Simulation summary

[detailed balance with unit sticking on rev-vdW-DF2] Al(C2H5)I2 adsorbed on Al-terminated Al3Ti(110) (remark: this method missed its lab check on binding energies): log10 k_des (s⁻¹) at 200 °C = -3.4, log10 k_des (s⁻¹) at 300 °C = 0.3, log10 k_des (s⁻¹) at 400 °C = 2.8
[detailed balance with unit sticking on optB88-vdW//rev-vdW-DF2] cod adsorbed on Pt(111), cod: 1,5-cyclooctadiene (remark: the same calculation in rev-vdW-DF2 missed its lab check on binding energies): log10 k_des (s⁻¹) at 200 °C = -3.2, log10 k_des (s⁻¹) at 300 °C = 0.8, log10 k_des (s⁻¹) at 400 °C = 3.5
[detailed balance with unit sticking on RPBE//rev-vdW-DF2] CHD* on W(110), chd: 1,3-cyclohexadiene (remark: the same calculation in rev-vdW-DF2 missed its lab check on binding energies): log10 k_des (s⁻¹) at 200 °C = 5.9, log10 k_des (s⁻¹) at 300 °C = 8.1, log10 k_des (s⁻¹) at 400 °C = 9.5
[detailed balance with unit sticking on optB88-vdW//rev-vdW-DF2] SiF2I2 adsorbed on Si-terminated C54-TiSi2(111) (remark: the same calculation in rev-vdW-DF2 missed its lab check on binding energies): log10 k_des (s⁻¹) at 200 °C = 11.5, log10 k_des (s⁻¹) at 300 °C = 12.4, log10 k_des (s⁻¹) at 400 °C = 13.0
[detailed balance with unit sticking on rev-vdW-DF2] Ru(acac)2(CO)2 adsorbed on Ru(0001), acac: acetylacetonate (remark: this method missed its lab check on binding energies): log10 k_des (s⁻¹) at 200 °C = -10.0, log10 k_des (s⁻¹) at 300 °C = -4.5, log10 k_des (s⁻¹) at 400 °C = -0.7
[detailed balance with unit sticking on optB88-vdW//rev-vdW-DF2] SiH4 on the Ru/Si-terminated CsCl-type RuSi(110) surface (remark: the same calculation in rev-vdW-DF2 missed its lab check on binding energies; some starts fell apart, so it may be short-lived): log10 k_des (s⁻¹) at 200 °C = 1.7, log10 k_des (s⁻¹) at 300 °C = 4.2, log10 k_des (s⁻¹) at 400 °C = 5.9
[detailed balance with unit sticking on optB88-vdW//rev-vdW-DF2] N2H4/Ir(111) adsorption system (remark: the same calculation in rev-vdW-DF2 missed its lab check on binding energies): log10 k_des (s⁻¹) at 200 °C = 0.6, log10 k_des (s⁻¹) at 300 °C = 3.5, log10 k_des (s⁻¹) at 400 °C = 5.4
[detailed balance with unit sticking on optB88-vdW//rev-vdW-DF2] HCHO on (010)-oriented NiSi with a mixed Ni/Si terminating layer (crystal axes chosen so that b < a < c) (remark: the same calculation in rev-vdW-DF2 missed its lab check on binding energies): log10 k_des (s⁻¹) at 200 °C = -7.1, log10 k_des (s⁻¹) at 300 °C = -2.9, log10 k_des (s⁻¹) at 400 °C = 0.1
[detailed balance with unit sticking on rev-vdW-DF2] N2O/Co(0001) adsorption system (remark: this method missed its lab check on binding energies; some starts fell apart, so it may be short-lived): log10 k_des (s⁻¹) at 200 °C = 7.7, log10 k_des (s⁻¹) at 300 °C = 9.2, log10 k_des (s⁻¹) at 400 °C = 10.2
[detailed balance with unit sticking on RPBE//rev-vdW-DF2] CH3NHCCH adsorbate on the Al/Co-terminated CoAl(110) facet (remark: the same calculation in rev-vdW-DF2 missed its lab check on binding energies): log10 k_des (s⁻¹) at 200 °C = -5.9, log10 k_des (s⁻¹) at 300 °C = -1.8, log10 k_des (s⁻¹) at 400 °C = 1.1
[detailed balance with unit sticking on RPBE//rev-vdW-DF2] C(CHCH3)CHCHCHCH ring adsorbed on Ni(111) (remark: the same calculation in rev-vdW-DF2 missed its lab check on binding energies): log10 k_des (s⁻¹) at 200 °C = 9.8, log10 k_des (s⁻¹) at 300 °C = 11.3, log10 k_des (s⁻¹) at 400 °C = 12.4
[detailed balance with unit sticking on r2SCAN+rVV10//rev-vdW-DF2] SiCl3N(CH3)2 adsorbed on Mo/Si-terminated tetragonal MoSi2(110) (remark: the same calculation in rev-vdW-DF2 missed its lab check on binding energies): log10 k_des (s⁻¹) at 200 °C = 2.6, log10 k_des (s⁻¹) at 300 °C = 5.3, log10 k_des (s⁻¹) at 400 °C = 7.2
[detailed balance with unit sticking on optB88-vdW//rev-vdW-DF2] MoBr4 on β-Mo2N(001) with both Mo and N atoms in the terminating layer (remark: the same calculation in rev-vdW-DF2 missed its lab check on binding energies): log10 k_des (s⁻¹) at 200 °C = -46.3, log10 k_des (s⁻¹) at 300 °C = -34.9, log10 k_des (s⁻¹) at 400 °C = -27.0
[detailed balance with unit sticking on optB88-vdW//rev-vdW-DF2] CH3C(CH3)NH/Mo(111) adsorption system (remark: the same calculation in rev-vdW-DF2 missed its lab check on binding energies): log10 k_des (s⁻¹) at 200 °C = -3.7, log10 k_des (s⁻¹) at 300 °C = 0.1, log10 k_des (s⁻¹) at 400 °C = 2.7
[detailed balance with unit sticking on r2SCAN+rVV10//rev-vdW-DF2] Al(N(CH3)2)2Cp adsorbed on Al-terminated RuAl(100) (remark: the same calculation in rev-vdW-DF2 missed its lab check on binding energies): log10 k_des (s⁻¹) at 200 °C = -11.5, log10 k_des (s⁻¹) at 300 °C = -5.6, log10 k_des (s⁻¹) at 400 °C = -1.6
[detailed balance with unit sticking on RPBE//rev-vdW-DF2] CH3CHNCH3 adsorbed on Sc/Si-terminated ScSi(010) (axes c < a < b) (remark: the same calculation in rev-vdW-DF2 missed its lab check on binding energies; the program warned about an electronic state): log10 k_des (s⁻¹) at 200 °C = 10.2, log10 k_des (s⁻¹) at 300 °C = 11.5, log10 k_des (s⁻¹) at 400 °C = 12.3